barium orthovanadate (space group R-3m) (uniaxial strain ∥ [1-100]: +0.75%) was studied in DFT (r2SCAN) (remark: without LO-TO splitting), where its top zone-centre optical mode equals 872 cm-1.
Within PBEsol+D3, Li2Be2PBi (space group P4mm) is found to have a hole effective mass (harmonic mean over directions) of 0.229 mₑ.
ordered Si0.5Ge0.125Sn0.375 (space group Cm) (uniaxial strain ∥ [100]: -1%) was studied in DFT-PBEsol, where its near-Fermi-level density of states (DOS, window half-width ≈ 0.2 eV) equals 0.040 states/eV per atom, its strain energy equals 0.833 meV atom⁻¹ and its applied uniaxial stress (σ > 0 for tension) equals -1.048 GPa.
Within PET-MAD-S 1.6 (machine-learned potential), ordered Hg0.5Zn0.5S (space group Pna21) (+2% equibiaxial strain in (001)) (remark: without LO-TO splitting) is found to have a top zone-centre optical mode of 311 cm-1.
Tl2Li3Br5 (space group C2/m) was studied in PET-MAD-S 1.6 (machine-learned potential), where its bulk elastic modulus equals 19 GPa.
Within OFR2, GaIn2Zr3 (space group P4/mmm) is found to have a near-Fermi-level density of states (DOS, window half-width ≈ 0.2 eV) of 0.657 states/eV per atom.
TiSnSiGeO7 (space group P1) was studied in MACE-MPA-0 (machine-learned potential), where its V/N equals 13 Å^3/atom.
ordered InP0.2As0.8 (space group I-4) was studied in PET-OMAD-S (machine-learned potential), where its minimum optical phonon frequency ω_min at the Γ point (imaginary modes negative) equals 59.01 cm-1, its Tr(κL)/3 at 300 K equals 19.80 W m⁻¹ K⁻¹, its phonon thermal conductivity κph in the plane normal to c at 300 K equals 19.89 W m⁻¹ K⁻¹, its c-axis component of the lattice thermal conductivity tensor at 300 K equals 19.62 W m⁻¹ K⁻¹ and its average lattice thermal conductivity of the isotopically pure crystal at 300 K equals 19.83 W m⁻¹ K⁻¹. Experimentally, InP0.2As0.8 (alloy, F-43m) has a thermal conductivity of 0.15 W/(cm K) (polycrystal, 300 K, melt-grown).
Within DFT-PBEsol, Rh3Cu (space group P4/mmm) is found to have a near-Fermi-level density of states (DOS, window half-width ≈ 0.2 eV) of 1.023 states/eV per atom, a Fermi-surface average of vF of 3.849 10⁵ m/s, a G_VRH of 128.9 GPa, a Young's modulus E in the Hill approximation of 330.6 GPa, a C11 of 451.4 GPa and a C12 of 130.4 GPa.
strontium hexafluorotitanate (space group R-3) was studied in DFT (r2SCAN) (remark: doubtful), where its hole effective mass (harmonic mean over directions) equals 6.479 mₑ.
Na2K2CsH5 (space group C2/m) was studied in DFT-PBEsol, where its cell parameter a equals 12.73 Å, its lattice parameter b equals 3.688 Å, its c-axis lattice parameter equals 9.983 Å, its crystal density equals 2.061 g/cc, its mean nearest-neighbour (NN) spacing equals 2.552 Å and its angle β between the conventional lattice vectors a and c equals 115.7 °.
Within DFT-PBEsol, ScLu2AlO6 (space group C2/m) is found to have a minimum optical phonon frequency ω_min at the Γ point (imaginary modes negative) of -68.97 cm-1, an average high-frequency dielectric constant of 4.537 and a long-wavelength index of refraction (isotropic average) of 2.130.